DFT results

Crystal; Symmetry; Functional; Theoretical energy band gap [eV]; expt.
Sr3ZnSb2O9; P-3m1; r²SCANh; 2.52; -
In4P2S3; Imm2; r²SCAN; 1.17; -
Na2MgBeH6; P-1; r²SCAN; 4.46; -
EuICl; Pnma; r²SCAN+rVV10; 1.08; -
Ni4IrTe4; Fm-3m; PBEsol; 0.00; -
MgW3N6; P63/mmc; r²SCAN; 1.55; -
beryllium aluminate (BeAl2O4); P-3m1; PBE0; 9.17; BeAl2O4 (Pnma): band gap = 9.0 eV (approximate value)
CsCl-type CsH; Pm-3m; DD-RSH-CAM with spin-orbit coupling; 4.86; CsH (Fm-3m): band gap = 4.4 eV (at zero pressure)
Rb3NiF6; I4/m; r²SCAN+U; 1.29; -
copper manganese arsenide (MnCuAs); Pnma; HSE06; 0.43; -
BaAl2Se4; Ama2; HSE06; 3.87; -
VMnAs; F-43m; r²SCAN; 0.00; -